formula; case; functional; remark; result
Si(001)–Si3N4 interface; "N atom (bonded to 3 Si at 1.75 to 1.78 Å; 2.4 Å from the defect's centre; 1.7 Å into the amorphous Si3N4 from the interface) at an N vacancy (charge +1; 1.6 Å into the amorphous Si3N4 from the interface) in a stack"; r2SCAN ΔSCF on HSE06 geometries; "atoms' shifts narrowly missed their lab check; one small model of the interface"; N 1s binding energy shift with respect to the same atom without the defect 0.45 eV
bare Cu(111); N atom (bonded to H and 2 C, and to Cu of the surface) of intact adsorbed HNEt2, coverage 1.14 per nm²; RPBE ΔSCF on r2SCAN+rVV10 geometries; not checked against measurements; core-level N 1s binding-energy shift (relative to N bonded to H and 2 C in gaseous HNEt2, after adding the adsorbate-free surface's work function) -0.21 eV